- Cr2(SO4)3 (R-3): r2SCAN+U valence-band separation E_v1 − E_v2 within the VBM spin channel 0.04 eV
- GdYS₂F₂ (P4mm): r2SCAN valence-band separation E_v1 − E_v2 within the VBM spin channel 0.00 eV